Simulation summary

dication [Fe(C2H6NO)(H2O)4]²⁺ in water, octahedral, sextet, ligand bound by 1 alcohol O and 1 amine N; ligand, in any protonation state: ethanolamine; B3LYP-D4/C-PCM with 12 explicit outer waters; mean bond length from Fe to the ligand's alcohol O 1.914 Å; mean bond length from Fe to the ligand's amine N 2.162 Å; mean bond length from Fe to water 2.079 Å; number of hydrogen bonds donated to the outer waters 8; number of hydrogen bonds accepted from the outer waters 3